V4Al41 (F-43m)
functional: r2SCAN
absorptive part of the interband relative permittivity at 0.5 eV: 91
absorptive part of the interband relative permittivity at 0.75 eV: 86
absorptive part of the interband relative permittivity at 1 eV: 91
absorptive part of the interband relative permittivity at 1.25 eV: 79
absorptive part of the interband relative permittivity at 1.5 eV: 60
absorptive part of the interband relative permittivity at 2 eV: 44

Ir5CaP2 (Immm)
functional: r2SCAN
absorptive part of the interband relative permittivity at 0.5 eV: 53
absorptive part of the interband relative permittivity at 0.75 eV: 23
absorptive part of the interband relative permittivity at 1 eV: 20
absorptive part of the interband relative permittivity at 1.25 eV: 28
absorptive part of the interband relative permittivity at 1.5 eV: 24
absorptive part of the interband relative permittivity at 2 eV: 27